First-principles data

Within PBEsol, cubic platinum [Fm-3m] (pure shear stress on the (001) plane in the [110] direction) (remark: the same calculation in r2SCAN missed its lab check; sensitive to the electronic smearing; in r2SCAN an instability sets in before the peak) is found to have an ideal shear strength (first maximum of the true stress) of 6.14 GPa.
Within PBEsol on rescaled r2SCAN geometries, an isolated [110] nanowire with a diameter of 0.58 nm, made of tetragonal moly disilicide [I4/mmm] (9 atoms per unit cell, composition Mo3Si6) (remark: this method missed its lab check on elements' work functions; partly reconstructed from the ideal cut; counted from a Fermi level inside its gap) is found to have a Φ of 4.71 eV.
Within RPBE//rev-vdW-DF2, the SiF3N(CH3)2* → N(CH3)2* + SiF3* reaction on silicon-terminated PtSi(011) (axes b < a < c) is found to have an ETS − E(gas-phase reactant) of 0.72 eV.
wurtzite-type GaN with strontium substituted on 25% and hafnium on 25% of the cation sites (zero stress, one Ga24Sr12Hf12N48 special quasirandom structure (SQS)) was studied in r2SCAN+rVV10, where its crystal volume per cation-sublattice site equals 28.45 Å^3, its lattice parameter ratio c/a equals 1.546 and its mean dimensionless internal parameter, u equals 0.3923.
The model's 4 Si atoms bonded to three O and one Si in the Si in a stack of SiO2-on-silicon system with (001) substrate orientation was studied in PBEsol on HSE06 geometries (remark: atoms' shifts narrowly missed their lab check; one small model of the interface; the frozen core made Si's shifts 12% too large in test molecules), where its average initial-state Si 2p core-level binding energy shift with respect to the mean line position within the silicon equals 1.28 eV, its minimum initial-state Si 2p core-level shift relative to the mean line inside the Si equals 0.91 eV and its highest initial-state Si 2p XPS chemical shift from the mean peak position inside the silicon equals 1.45 eV.
Within CCSD(T)//ωB97X-D3(BJ), the reaction NClBr2(g) + e⁻ → NClBr⁺(g) + Br⁻(g) + e⁻ (remark: not checked against measurements) is found to have a thermochemical reaction threshold ΔE(0 K) of 7.60 eV.
Within rev-vdW-DF2, a 5-layer stack of BN in Ab Ba Ac Cb Bc stacking (sites labeled bottom to top, uppercase for anions and lowercase for cations) (remark: not checked against measurements) is found to have a VBM energy with the top-side vacuum level set to zero of -5.756 eV and an energy of the conduction band bottom with the top-side vacuum level set to zero of -1.747 eV.
the reaction CHCHCCH* + O* → CHCCHC* + OH* on the Ir(211) surface was studied in rev-vdW-DF2 (remark: not checked against measurements), where its reaction energy for separately adsorbed reactants and products equals 0.27 eV.
Within HSE06 on r2SCAN geometries, a Zn atom (bonded to 4 O; 3.58 Å from the defect) at interstitial H (charge -1; as a hydroxyl; nearest metals Ga at 2.3 Å, In at 2.7 Å, In at 2.7 Å, Zn at 3.1 Å and In at 3.2 Å) in a-InGaZnO (In:Ga:Zn = 3:1:2) (remark: such values missed their lab check; a learned potential made the glass; metals trap two of the electrons, and in HSE06 such forms are almost never as stable as charge +1; includes a lasting rearrangement of the glass) is found to have a ⁶⁷Zn quadrupolar coupling constant C_Q of -31.6 MHz.
Within HSE06 on r2SCAN geometries, an O atom (bonded to 1 In and 3 Zn; 3.27 Å from the defect) at an O vacancy holding one H (charge +1; as H on metal; the missing O was bonded to 4 In; nearest metals In at 2.1 Å, In at 2.2 Å, In at 2.2 Å, In at 2.4 Å and Zn at 3.5 Å) in a-In-Zn-O (cation ratio In:Zn = 1:1) (remark: such values missed their lab check; a learned potential made the glass) is found to have an oxygen-17 quadrupolar coupling C_Q of -4.09 MHz.
An In atom (bonded to 5 O at 2.03 to 2.42 Å) in amorphous InGaZnO4 generated with a cooling rate of 270 K/ps (pristine, quenched model 3) was studied in r2SCAN with semicore states (remark: such values missed their lab check, which had only other elements; a learned potential made the glass), where its ¹¹⁵In C_Q equals 260 MHz.
gaseous Se(SiH3)⁺ (cation of: (silyl)selenium) was studied in ωB97M-V//ωB97X-D3(BJ), where its spin degeneracy of the electronic ground state equals 3.
Within PBEsol, (Al, V) co-doped monoclinic HfO2 (P21/c) with 6.25% Al and 6.25% V on the cation sites (zero stress, one Hf28Al2V2O64 special quasirandom structure (SQS)) (remark: not checked against measurements) is found to have a smallest pseudocubic lattice constant of 5.063 Å, a middle pseudocubic lattice parameter of 5.107 Å and a max(apc, bpc, cpc) of 5.289 Å.
the gas-phase reaction SnH3(OMe) → SnH2 + MeOH was studied in transition-state theory on r2SCAN-D4//PBE0-D3(BJ) (remark: not checked against measurements), where its log10 k_uni (s⁻¹) in the high-pressure limit at 200 °C equals -6.0, its log10 k_uni (s⁻¹) in the high-pressure limit at 300 °C equals -2.6 and its log10 k_uni (s⁻¹) in the high-pressure limit at 400 °C equals -0.2.
A Ga atom (bonded to 4 O at 1.82 to 1.94 Å) in a-InGaZnO (In:Ga:Zn = 2:2:1) (pristine, quenched model 1) was studied in HSE06 on r2SCAN geometries (remark: such values missed their lab check; a learned potential made the glass), where its ⁷¹Ga quadrupolar coupling constant C_Q equals 21.2 MHz.
Within scalar-relativistic r2SCAN, an isolated Zn⁰–Hf⁰ atom pair (lowest-energy state found, classical scattering from the repulsive branch, Hf incident on Zn at rest, as a function of laboratory energy) (remark: not checked against measurements) is found to have an elastic stopping cross section at 373 eV of 632 eV Å², an elastic stopping cross section at 1119 eV of 1210 eV Å², an elastic stopping cross section at 3730 eV of 2330 eV Å² and an elastic stopping cross section at 11190 eV of 3940 eV Å².
Within r2SCAN+rVV10//rev-vdW-DF2, the dissociation of adsorbed RuO4 into adsorbed RuO3 and O on H-precovered Ru(0001) (11.8 H atoms per nm²) (simulation cell of 1.02 nm² in the surface plane) (remark: the same calculation in rev-vdW-DF2 missed its lab check on clean surfaces' barriers) is found to have an ETS − E(gas-phase reactant) of -3.84 eV.
Within PBE0-D3(BJ)/SMD//B3LYP-D4 with no outer waters, the aqueous conversion of [RuO(NH3)(H2O)4]²⁺ (octahedral, triplet) to [Ru(NH3)(OH)2(H2O)3]²⁺ (octahedral, singlet) (balanced by liquid water) (remark: not checked against measurements) is found to have a standard free energy change ΔG° at 25 °C of 31.3 kJ/mol.
The etch step (*Si)SiF3 + HCl(g) → *SiH + SiClF3(g) (HCl breaking the last Si-Si back bond; once the site has reacted with 2 HF) on Si(100) 2×1 with both atoms of every dimer bearing one H (lateral cell area of 1.18 nm²) was studied in transition-state theory on HSE06-D3(BJ)//r2SCAN+rVV10 (remark: r2SCAN+rVV10 missed its lab check on barriers; a lower path may exist; other bonds change too), where its log10 of the rate of passing over the activation barrier in s⁻¹ per available site, gas reactant at 1 Torr, 25 °C equals -25.6, its log10 of the rate of passing over the activation barrier in s⁻¹ per available site, gas reactant at 1 Torr, 250 °C equals -13.6, its log10 of the rate of passing over the activation barrier in s⁻¹ per available site, gas reactant at 1 Torr, 600 °C equals -7.0, its log10 of the rate coefficient in s⁻¹ for crossing the activation barrier from the adsorbed state, 25 °C equals -19.6 and its log10 of the rate coefficient in s⁻¹ for crossing the activation barrier from the adsorbed state, 250 °C equals -6.4.
A surface Hf atom (bonded to 6 O, and to N of the adsorbate; 1.5 Å below the adsorbate-free surface's top heavy atom) beside intact adsorbed SiMe3(NHSiMe3) on monoclinic HfO2(-111) hydroxylated to 2.3 bridged and 2.3 terminal OH groups/nm² (adsorbate coverage of 0.76 per nm²) was studied in PBEsol ΔSCF on r2SCAN+rVV10 geometries (remark: its lab check passed, but had no case like this; less sure for a transition metal in a compound), where its EB(Hf 4f7/2) − EB(substrate Hf 4f7/2) equals 0.12 eV.
Within r2SCAN, the Σ13 (320) twin boundary in B20 CoSi (remark: not checked against measurements; r2SCAN probably overstates its magnetism) is found to have a separation work with plain, relaxed crystal surfaces as the final state of 2.75 J/m².
Within LDA + Kubo-Greenwood on PBEsol geometries, a random distribution of interstitial oxygen in cubic cobalt disilicide [Fm-3m] (2.9 defects per 100 lattice sites, static lattice, directionally averaged) (remark: not checked against measurements) is found to have a residual electrical resistivity of 28.0 μΩ·cm and a specific residual resistivity of the defects ρ0/c of 9.7 μΩ cm per % of sites.
Within r2SCAN with semicore states, an O atom (bonded to 3 Ga at 1.85 to 1.86 Å) in Ga2O3 in the amorphous phase (pristine, quenched model 4) (remark: such values missed their lab check; a learned potential made the glass) is found to have an oxygen-17 quadrupolar coupling C_Q of 5.88 MHz.
Within transition-state theory on RPBE with r2SCAN+rVV10's prefactor, a single Cl atom adsorbed on Mo(110) (remark: the same calculation in r2SCAN+rVV10 missed its lab check on barriers) is found to have a surface-diffusion hop rate per path, lowest-barrier direction, 25 °C of 1.9e+10 s⁻¹, a surface-diffusion hop rate per path, lowest-barrier direction, 100 °C of 5.6e+10 s⁻¹ and a surface-diffusion hop rate per path, lowest-barrier direction, 250 °C of 1.9e+11 s⁻¹.